Calculated properties

| Crystal | Case | Method | Remark | Result |
|---|---|---|---|---|
| amorphous InGaZnO4 with a surface OH density of 6.9 nm⁻² | C atom (bonded to H, 2 C and Pt) of intact adsorbed Pt(MeCp)Me3, surface coverage 0.86 nm⁻² | HSE06 ΔSCF on r2SCAN+rVV10 geometries | its lab check passed, but had no case like this; one small patch, and a learned potential made the glass; the surface is metastable, as it has a lower form; partly dissociated, with a bond stretched by over 18%; a bond of the surface opens | core-level C 1s binding energy (from the vacuum level of the adsorbate-free surface, calibrated to one measured line) 288.71 eV |
| bare W(110) | C atom (bonded to N and 2 C, and to W of the surface; C-N 1.41 Å, C-C 1.42 to 1.45 Å, C-surface W 2.20 Å) of intact adsorbed benzotriazole, coverage 0.88 per nm² | PBEsol ΔSCF on r2SCAN+rVV10 geometries | its lab check passed, but had no case like this | core-level C 1s binding energy (from the Fermi level, calibrated to one measured line) 285.57 eV |
| clean Cu(100) | C atom (bonded to 3 H and C; one of 2 alike) of intact adsorbed iPrOH, surface coverage 0.99 nm⁻² | RPBE ΔSCF on r2SCAN+rVV10 geometries | the hole is probably overscreened in this small cell | core-level C 1s binding energy (from the Fermi level, calibrated to one measured line) 285.67 eV |
| hydroxylated (111)-oriented slab of bixbyite In2O3 with 3.4 bridged OH groups per nm² | C atom (in C2H5O; bonded to 3 H and C) of the adsorbed product of the step OH* + EtOH → OEt* + H2O, surface coverage 0.56 nm⁻² | r2SCAN ΔSCF on r2SCAN+rVV10 geometries | the product may have lower forms | core-level C 1s binding energy (from the vacuum level of the adsorbate-free surface, calibrated to one measured line) 289.21 eV |
| bare diamond(100), with symmetric dimers (2×1) | surface C atom (bonded to H and 3 C; 0.1 Å above the adsorbate-free surface's top heavy atom) beside reacted MeOH (split into CH3O (on C) and H (on C)), surface coverage 0.99 nm⁻² | PBEsol ΔSCF on r2SCAN+rVV10 geometries | other products may be lower | core-level C 1s binding energy (from the vacuum level of the adsorbate-free surface, calibrated to one measured line) 290.55 eV; core-level C 1s binding-energy shift (relative to the substrate's own line) -0.52 eV |
| α-cristobalite SiO2(101) surface with 4.9 single silanol groups per nm² | C atom (bonded to 3 H and C; one of 10 alike) of intact adsorbed bis(N,N'-diisopropylacetamidinato)magnesium, surface coverage 0.61 nm⁻² | PBEsol ΔSCF on r2SCAN+rVV10 geometries | its lab check passed, but had no case like this; at best metastable, as a reacted form is lower | core-level C 1s binding energy (from the vacuum level of the adsorbate-free surface, calibrated to one measured line) 290.04 eV |
| GaN(0001) with 0.75 ML OH and 0.25 ML H2O together capping every top Ga atom | C atom (in C2H5Zn; bonded to 3 H and C) of the adsorbed product of the step O-H* + ZnEt2 → O-ZnEt* + C2H6, surface coverage 0.95 nm⁻² | r2SCAN ΔSCF on r2SCAN+rVV10 geometries | its lab check passed, but had no case like this; the slab has an unscreened polarization field; the surface is metastable, as it has a lower form; the slab's own field lowers the top's lines by roughly 0.2 eV against the substrate's; the product may have lower forms | core-level C 1s binding energy (from the vacuum level of the adsorbate-free surface, calibrated to one measured line) 289.08 eV |
| p(2×2)-O/Ir(111) (0.25 ML, fcc hollow) | C atom (in C7H9; bonded to H and 2 C; C-C 1.39 to 1.44 Å) of the adsorbed product of the step Ru(EtCp)2 → Ru(EtCp)* + EtCp*, surface coverage 0.98 nm⁻² | RPBE ΔSCF on r2SCAN+rVV10 geometries | its lab check passed, but had no case like this; the product may have lower forms | core-level C 1s binding energy (from the Fermi level, calibrated to one measured line) 283.36 eV |
| amorphous HfO2 with a surface OH density of 6.7 nm⁻² | C atom (in C4H10AlO; bonded to H, O and 2 C) of the adsorbed product of the step O-H* + AlMe2(OiPr) → O-AlMe(OiPr)* + CH4, surface coverage 0.84 nm⁻² | PBEsol ΔSCF on r2SCAN+rVV10 geometries | its lab check passed, but had no case like this; one small patch, and a learned potential made the glass; the product may have lower forms | core-level C 1s binding energy (from the vacuum level of the adsorbate-free surface, calibrated to one measured line) 291.07 eV |
| distorted cubic TaN(100) without adsorbates | C atom (bonded to 2 H, N and C; one of 4 alike) of intact adsorbed Zr(NEtMe)4, surface coverage 0.65 nm⁻² | PBEsol ΔSCF on r2SCAN+rVV10 geometries | its lab check passed, but had no case like this; the thin slab distorts; the surface is metastable, as it has a lower form; the slab is probably too thin, so it may be 0.4 eV off; the hole is probably overscreened in this small cell | core-level C 1s binding energy (from the Fermi level, calibrated to one measured line) 286.36 eV |
| Si(100)-(2×1), with one F on each dimer atom | C atom (in C2H5; bonded to 3 H and C) of reacted AlEt3 (split into C4H10AlF (with F from the slab, on F) and C2H5 (on Si)), coverage 0.85 per nm² | HSE06 ΔSCF on r2SCAN+rVV10 geometries | its lab check passed, but had no case like this; other products may be lower | core-level C 1s binding energy (from the vacuum level of the adsorbate-free surface, calibrated to one measured line) 290.40 eV |
| bare MgO(100) | C atom (in a molecule with no bond to the surface; bonded to H, 2 C and Hf; one of 5 alike) of intact adsorbed HfCp(NMe2)3, coverage 0.71 per nm² | PBEsol ΔSCF on r2SCAN+rVV10 geometries | its lab check passed, but had no case like this | core-level C 1s binding energy (from the vacuum level of the adsorbate-free surface, calibrated to one measured line) 289.95 eV |
| GaAs(110) with one OH adsorbed at each top-layer Ga site and one H at each top-layer As site | C atom (in C2H6Al; bonded to 3 H and Al; one of 2 alike) of the adsorbed product of the step O-H* + AlMe3 → O-AlMe2* + CH4, surface coverage 0.74 nm⁻² | HSE06 ΔSCF on r2SCAN+rVV10 geometries | its lab check passed, but had no case like this; the surface is metastable, as it has a lower form; the product may have lower forms | core-level C 1s binding energy (from the vacuum level of the adsorbate-free surface, calibrated to one measured line) 287.55 eV |
| clean Ti(0001) | C atom (in C2H5O; bonded to 2 H, O and C) of reacted EtOH (split into C2H5O (on Ti) and H (on Ti)), surface coverage 0.84 nm⁻² | PBEsol ΔSCF on r2SCAN+rVV10 geometries | its lab check passed, but had no case like this; other products may be lower | core-level C 1s binding energy (from the Fermi level, calibrated to one measured line) 286.58 eV |
| hydroxylated anatase TiO2(001), with 4.7 terminal OH per nm² | C atom (in C4H10AlO; bonded to 3 H and C; one of 2 alike) of the adsorbed product of the step O-H* + AlMe2(OiPr) → O-AlMe(OiPr)* + CH4, coverage 0.78 per nm² | r2SCAN ΔSCF on r2SCAN+rVV10 geometries | its lab check passed, but had no case like this; the real surface's full reconstruction is left out; the product may have lower forms | core-level C 1s binding energy (from the vacuum level of the adsorbate-free surface, calibrated to one measured line) 289.94 eV |
| hydroxylated alpha-phase Al2O3 (0001) with 15.3 × 10¹⁴ bridging OH groups per cm² | C atom (in a molecule with no bond to the surface; bonded to O and Ru; one of 3 alike) of intact adsorbed tricarbonyl(1,3-cyclohexadiene)ruthenium, surface coverage 0.73 nm⁻² | PBEsol ΔSCF on r2SCAN+rVV10 geometries | its lab check passed, but had no case like this; less sure, as electrons probably drifted into a level that the hole pulls down | core-level C 1s binding energy (from the vacuum level of the adsorbate-free surface, calibrated to one measured line) 292.10 eV |
| bare zinc-blende ZnS(110) | C atom (bonded to 2 C and N) of intact adsorbed aniline, surface coverage 0.82 nm⁻² | HSE06 ΔSCF on r2SCAN+rVV10 geometries | its lab check passed, but had no case like this | core-level C 1s binding energy (from the vacuum level of the adsorbate-free surface, calibrated to one measured line) 291.42 eV |
| clean Ni(111) | C atom (in C5MoO5; bonded to O and Mo; one of 2 alike) of reacted Mo(CO)6 (split into C5MoO5 (on Ni) and CO (on Ni)), surface coverage 1.20 nm⁻² | r2SCAN ΔSCF on r2SCAN+rVV10 geometries | its lab check passed, but had no case like this; other products may be lower | core-level C 1s binding energy (from the Fermi level, calibrated to one measured line) 285.60 eV |
| bare β-Si3N4(0001) | C atom (in C4H10AlO; bonded to H, O and 2 C) of the adsorbed product of the step AlMe2(OiPr) → AlMe(OiPr)* + Me*, coverage 0.67 per nm² | PBEsol ΔSCF on r2SCAN+rVV10 geometries | its lab check passed, but had no case like this; the surface is metastable, as it has a lower form; the product may have lower forms | core-level C 1s binding energy (from the vacuum level of the adsorbate-free surface, calibrated to one measured line) 292.52 eV |
| hydroxylated monoclinic ZrO2(-111) surface (4.5 bridging OH/nm²) | C atom (in C16H41HfN4; bonded to 2 H, N and C; one of 8 alike) of reacted Hf(NEt2)4 (turned into C16H41HfN4 (with H from the slab, on O)), surface coverage 0.56 nm⁻² | HSE06 ΔSCF on r2SCAN+rVV10 geometries | its lab check passed, but had no case like this; other products may be lower | core-level C 1s binding energy (from the vacuum level of the adsorbate-free surface, calibrated to one measured line) 290.32 eV |
| bare (110)-oriented surface of rutile-structured SnO2 | C atom (in C3H9Si; bonded to 3 H and Si; C-Si 1.88 Å) of reacted SiMe3Cl (split into C3H9Si (on O) and Cl (on Sn)), surface coverage 0.78 nm⁻² | PBEsol ΔSCF on r2SCAN+rVV10 geometries | its lab check passed, but had no case like this; other products may be lower | core-level C 1s binding energy (from the vacuum level of the adsorbate-free surface, calibrated to one measured line) 289.98 eV |
| hydroxylated h-La2O3(0001) with 10.0 OH nm⁻² | C atom (bonded to H and 2 C) of intact adsorbed hexafluoroacetylacetone (enol), surface coverage 0.83 nm⁻² | PBEsol ΔSCF on r2SCAN+rVV10 geometries | its lab check passed, but had no case like this; one of several forms of this termination; the surface is metastable, as it has a lower form; a bond of the surface opens; a little less sure, as it converged slowly | core-level C 1s binding energy (from the vacuum level of the adsorbate-free surface, calibrated to one measured line) 287.87 eV |
| clean Ta(110) | C atom (bonded to 3 H and C) of intact adsorbed acetic acid, surface coverage 0.81 nm⁻² | r2SCAN ΔSCF on r2SCAN+rVV10 geometries | at best metastable, as a reacted form is lower | core-level C 1s binding energy (from the Fermi level, calibrated to one measured line) 285.46 eV |
| p(2×2) asymmetric-dimer reconstruction of clean Ge(100) | C atom (in CH3; bonded to 3 H, and to Ge of the surface; one of 2 alike) of the adsorbed product of the step InMe2* → InMe* + Me* (earlier: InMe3 dissociates at its bond to Me), surface coverage 0.78 nm⁻² | PBEsol ΔSCF on r2SCAN+rVV10 geometries | its lab check passed, but had no case like this; the product may have lower forms | core-level C 1s binding energy (from the vacuum level of the adsorbate-free surface, calibrated to one measured line) 288.64 eV |